BiTlTe2 (P63/mmc), (10-13) surface plane / r2SCAN+rVV10 / surface energy 0.39 J/m²
PdBiY4Se3 (R3m), (0001) surface plane / r2SCAN+rVV10 / surface energy 0.80 J/m²
Sr7Bi3O2 (I4/mmm), (101) surface / r2SCAN+rVV10 / surface energy 0.59 J/m²
Si5C2N4 (P31m), (10-10) surface plane / r2SCAN meta-GGA / surface energy 2.78 J/m²
TiPbO3 (R3m), (10-10) surface plane / r2SCAN meta-GGA / surface energy 0.92 J/m²
Bi(CO3)F (Amm2), (120) surface / r2SCAN+rVV10 / surface energy 0.67 J/m²
YHfTaO6 (P312), (10-12) surface / r2SCAN meta-GGA / surface energy 1.20 J/m²
Rb3As4OBr2Cl4F7 (P1), (1-10) surface plane / r2SCAN meta-GGA / surface energy 0.09 J/m²
chalcopyrite CdGeAs2 (I-42d), (116) surface plane / r2SCAN meta-GGA / surface energy 0.62 J/m²
Y3Se2S (Immm), (150) surface plane / r2SCAN meta-GGA / surface energy 0.71 J/m²
SnBe8Te10 (P2221), (100) surface plane / r2SCAN+rVV10 / surface energy 0.45 J/m²
NbBiNa2O6 (P21/c), (110) surface plane / r2SCAN meta-GGA (remark: may be polar) / surface energy 1.05 J/m²